Calculated properties

compound & symmetry & system & functional & remark & Bader charge of B (ground state) [e] & change in the Bader charge of B (from the perfect crystal) [e] \\
\hline
h-BN & P63/mmc & vacancy of N, at the measured lattice, charge -1, atom: B with 3 N at 1.43 to 1.45 Å, 2.9 Å from the defect & r²SCAN & the vacancy's electrons may be shared out unevenly & 2.21 & -0.01 \\